{"compound": "Ru3Pt2PdNi6", "space_group": "Pmm2", "system": "on the lattice of Fe3Pt2PdNi6", "method": "GGA-PBEsol", "mean distance to the nearest neighbour [Å]": 2.520, "mean distance from the Ru site to its 12 nearest neighbours [Å]": 2.562}
{"compound": "Ca₂AsI", "space_group": "P3m1", "system": "[0001], [1-100] shear strain component = +1.12%", "method": "r²SCAN", "mean distance to the nearest neighbour [Å]": 2.976, "shortest distance from I to its first shell of neighbours [Å]": 3.148, "longest distance from I to its first shell of neighbours [Å]": 3.298}
{"compound": "ScNaSnS₄", "space_group": "Imma", "system": "same cell size and shape as ScAgSnS₄", "method": "HSE", "mean distance to the nearest neighbour [Å]": 2.545, "mean distance from the Na site to its 4 nearest neighbours [Å]": 2.561}
{"compound": "YAgSTe", "space_group": "R-3m", "system": "same cell size and shape as YAuSTe", "method": "r2SCAN+rVV10", "mean distance to the nearest neighbour [Å]": 2.674, "mean distance from the Ag site to its 4 nearest neighbours [Å]": 2.672}